## rock-salt TiN (Fm-3m), neutral N interstitial, 32-atom cell, N-rich
LDA results
remark: doubtful: it includes the strain energy of another functional's geometry
defect formation energy: 3.57 eV

## Ga2TeSe (P63mc), As substituting for Se, 1 in 8
PBE+D3(BJ) results
lattice constant a: 3.945 Å
lattice constant c: 16.09 Å
mean distance from the doped site to its 3 nearest neighbours: 2.461 Å
change in volume per atom: -1.214 %

## MgZnO<sub>2</sub>(11-20) slab (R-3m, #166), 4.5 Å thick
PBE results
electron affinity: 3.69 eV

## LiMnAs (P4/nmm, #129)
PBEsol results
lattice constant a: 4.063 Å
lattice constant c: 6.034 Å
observed: a = 4.263, c = 6.179 Å (neutron powder diffraction)

## Na<sub>2</sub>PtH<sub>6</sub> (Fm-3m, #225)
PBEsol results
volume: 10.5 Å³/atom

## Al<sub>4</sub>In<sub>2</sub>P<sub>2</sub>As<sub>3</sub>Sb (Cm, #8)
r2SCAN results
mean distance from In to its 4 nearest neighbours: 2.604 Å
mean distance from Al to its 4 nearest neighbours: 2.489 Å

## LaPtIn(10-10) slab (P-62m, #189), 20.2 Å thick
PET-MAD-S 1.6 (machine-learned potential) results
surface energy: 1.17 J/m2

## NaCl-type RbH(110) slab, 4.2 Å thick
PBEsol results
ionization energy: 3.25 eV

## Sn<sub>5</sub>Si<sub>3</sub> (P-43m, #215)
PBE results
energy of formation: 0.14 eV/atom

## rhombohedral Bi(0001) slab, 15.5 Å thick
revPBE results
remark: doubtful: it includes the strain energy of another functional's geometry
surface energy: 0.05 J/m2
observed: Bi (phase not stated): mean surface energy 0.55 J/m² (523 K, approximate value)

## Ge7C (P-43m)
PET-OMAD-S (machine-learned potential) results
longitudinal speed of sound in a polycrystal: 5.030 km/s
transverse speed of sound in a polycrystal: 2.802 km/s
elastic Debye temperature: 344.4 K

## In<sub>2</sub>Te<sub>5</sub> (I4/m, #87)
PET-OMat-S (machine-learned potential) results
shear modulus (Hill average): 14.29 GPa
Young's modulus (Hill average): 32.53 GPa
elastic constant C11: 30.03 GPa
elastic constant C12: -4.12 GPa
elastic constant C13: 11.68 GPa
elastic constant C33: 54.70 GPa

## Ba<sub>2</sub>N(11-20) slab (R-3m, #166), 9.8 Å thick
PBEsol results
density of states within about 0.2 eV of the Fermi level: 0.450 states/eV per atom

## GdGa<sub>3</sub>O<sub>6</sub> (R3, #146)
LDA results
net moment: 0.70 μB/atom

## CdGePAs(11-20) slab (R3m, #160), 4.1 Å thick
PBEsol results
surface energy: 0.28 J/m2

## ScInGa<sub>2</sub>O<sub>6</sub> (R3, #146)
MS2 results
calculated band gap: 3.00 eV